A Ga atom (bonded to 3 O at 1.77 to 1.95 Å and 1 N at 1.95 Å; 2.4 Å from the defect's centre; 1.2 Å into the amorphous SiO2 from the interface at the N face (000-1) of GaN) at interstitial H (charge +1; 3.4 Å into the amorphous SiO2 from the interface at the N face (000-1) of GaN) in a stack of SiO₂/GaN (polar faces) was studied in HSE06 hybrid DFT (remark: one small model of the interface), where its IAO atomic charge of gallium in the electronic ground state equals 1.11 e.

Within HSE06 hybrid DFT, a Ga atom (bonded to 3 N at 1.91 to 1.94 Å and 1 Cl at 2.19 Å; bonded to the added Cl; 1.1 Å into the GaN from the interface at the Ga face (0001) of GaN) at a Ga dangling bond (backed by three N) with added Cl (charge 0; 0.1 Å into the GaN from the interface at the Ga face (0001) of GaN) in a stack of Al2SiO5 on GaN(0001) (remark: one small model of the interface; includes a wider rearrangement of the stack) is found to have an IAO atomic charge of gallium in the electronic ground state of 0.81 e.

Within HSE06 hybrid DFT, a Ga atom (bonded to 3 O at 1.78 to 1.83 Å and 1 Cl at 2.26 Å; bonded to the added Cl; 6.3 Å into the amorphous InGaZnO4 from the interface) at an O vacancy with added Cl (charge +1; 6.4 Å into the amorphous InGaZnO4 from the interface) in a stack of a-SiO₂/a-InGaZnO₄ stack (model 2) (remark: one small model of the interface; includes a wider rearrangement of the stack) is found to have an IAO atomic charge of gallium in the electronic ground state of 0.90 e.

Within HSE06 hybrid DFT, a Ga atom (bonded to 5 O at 1.84 to 2.08 Å; 2.5 Å from the defect's centre; 5.7 Å into the amorphous InGa3Zn2O8 from the other interface) at an O vacancy with added 2 H (charge +4; 6.2 Å into the amorphous InGa3Zn2O8 from the interface) in a stack of all-amorphous HfO₂-on-InGa₃Zn₂O₈ stack (remark: one small model of the interface; includes a wider rearrangement of the stack; atoms move off their sites; the passivant doesn't stay bonded at the defect) is found to have an IAO atomic charge of gallium in the electronic ground state of 1.08 e.

A Ga atom (bonded to 4 N at 1.85 to 1.98 Å; 3.1 Å from the defect's centre; 4.2 Å into the GaN from the interface at the N face (000-1) of GaN) at a Ga vacancy (charge -2; spin moment 1 μB; 4.2 Å into the GaN from the interface at the N face (000-1) of GaN) in a stack of Al₂O₃/GaN(0001) stack was studied in HSE06 hybrid DFT (remark: one small model of the interface; the glass has partly ordered), where its IAO atomic charge of gallium in the electronic ground state equals 0.85 e.